Calculated properties

## bond scission of adsorbed CH3C(CH3)N that gives CH3C(CH2)N* and H* on tungsten (110)
harmonic transition-state theory on r2SCAN+rVV10//rev-vdW-DF2 results
remark: the same calculation in rev-vdW-DF2 missed its lab check on barriers
log10 of the forward rate constant in s⁻¹ (200 °C): 7.8
log10 of the forward rate constant in s⁻¹ (300 °C): 8.7
log10 of the forward rate constant in s⁻¹ (400 °C): 9.3
log10 of the backward rate constant in s⁻¹ (300 °C, per site at unit coverages): 0.3

## NH2NH(a) → NH2(a) + NH(a) on the rhodium (111) surface
harmonic transition-state theory on r2SCAN+rVV10//rev-vdW-DF2 results
remark: the same calculation in rev-vdW-DF2 missed its lab check on barriers; the slab's lower magnetic state isn't used
log10 of the forward rate constant in s⁻¹ (200 °C): 6.1
log10 of the forward rate constant in s⁻¹ (300 °C): 7.4
log10 of the forward rate constant in s⁻¹ (400 °C): 8.4
log10 of the backward rate constant in s⁻¹ (300 °C, per site at unit coverages): -4.7

## reaction PF2* → PF* + F* on Ru/Si-terminated CsCl-type RuSi(110)
harmonic transition-state theory on r2SCAN+rVV10//rev-vdW-DF2 results
remark: the same calculation in rev-vdW-DF2 missed its lab check on barriers
log10 of the forward rate constant in s⁻¹ (200 °C): 3.2
log10 of the forward rate constant in s⁻¹ (300 °C): 4.9
log10 of the forward rate constant in s⁻¹ (400 °C): 6.1
log10 of the backward rate constant in s⁻¹ (300 °C, per site at unit coverages): 6.5

## the reaction CH2CHCHCH2* + O* → CH2CHCCH2* + OH* on Ir(211)
harmonic transition-state theory on optB88-vdW//rev-vdW-DF2 results
remark: the same calculation in rev-vdW-DF2 missed its lab check on barriers
log10 of the forward rate constant in s⁻¹ (200 °C, per site at unit coverages): -9.7
log10 of the forward rate constant in s⁻¹ (300 °C, per site at unit coverages): -5.7
log10 of the forward rate constant in s⁻¹ (400 °C, per site at unit coverages): -2.9
log10 of the backward rate constant in s⁻¹ (300 °C, per site at unit coverages): -0.6

## dissociation step *CHOH → *CH + *OH on the (110) facet of NiAl terminated by both Al and Ni
harmonic transition-state theory on RPBE//rev-vdW-DF2 results
log10 of the forward rate constant in s⁻¹ (200 °C): 11.6
log10 of the forward rate constant in s⁻¹ (300 °C): 11.9
log10 of the forward rate constant in s⁻¹ (400 °C): 12.1
log10 of the backward rate constant in s⁻¹ (300 °C, per site at unit coverages): 0.8

## reaction Ti(N(CH3)2)Cl* → Ti(N(CH3)2)* + Cl* on Si-terminated C49-TiSi2(021) (axes a < c < b)
harmonic transition-state theory on rev-vdW-DF2 results
remark: this method missed its lab check on barriers
log10 of the forward rate constant in s⁻¹ (200 °C): 5.2
log10 of the forward rate constant in s⁻¹ (300 °C): 6.7
log10 of the forward rate constant in s⁻¹ (400 °C): 7.7
log10 of the backward rate constant in s⁻¹ (300 °C, per site at unit coverages): 7.4

## NH3* → NH2* + H* on Ru(0001) precovered with 5.9 NH/nm², surface cell area 1.02 nm²
harmonic transition-state theory on rev-vdW-DF2 results
remark: this method missed its lab check on clean surfaces' barriers
log10 of the forward rate constant in s⁻¹ (200 °C): 3.0
log10 of the forward rate constant in s⁻¹ (300 °C): 4.8
log10 of the forward rate constant in s⁻¹ (400 °C): 6.1

## reaction Mo(Cp)* + O* → Mo* + cyclo[CH(O)CHCHCHCH]* on Mo(110)
harmonic transition-state theory on optB88-vdW//rev-vdW-DF2 results
remark: the same calculation in rev-vdW-DF2 missed its lab check on barriers; the saddle has no imaginary mode on a rigid slab; the saddle is only one stage's, and another may be higher; a lower path, on which other bonds change too, may exist; the barrier may be far too high, as the path may not begin at the reactant's lowest pose; DFT didn't follow the whole path
log10 of the forward rate constant in s⁻¹ (200 °C, per site at unit coverages): -12.1
log10 of the forward rate constant in s⁻¹ (300 °C, per site at unit coverages): -7.9
log10 of the forward rate constant in s⁻¹ (400 °C, per site at unit coverages): -5.0
log10 of the backward rate constant in s⁻¹ (300 °C, per site at unit coverages): 6.8